DFT results

## GaAl₂P₃ in #119, (1 0 0) face, film thickness 5.8 Å
PBE results
ionization potential (IP): 5.59 eV

## orthorhombic WP₂, (0 1 0) face, film thickness 5.5 Å
revPBE results
work function Φ: 4.88 eV

## AgNO₂ in #44, freestanding sheet, number of layers: 3
r²SCAN+D3(BJ) results
mean NN distance: 1.483 Å
distance between the outermost atomic planes: 8.936 Å
mean interlayer d-spacing: 3.344 Å

## ordered Mg₀.₂Zn₀.₈O in #139, Sn substitutional on Zn (SnZn) (site 2 of 2), substituted fraction x = 1/20
r²SCAN+rVV10 results
remark: doubtful: it includes the strain energy of another functional's geometry
substitution energy: 2.98 eV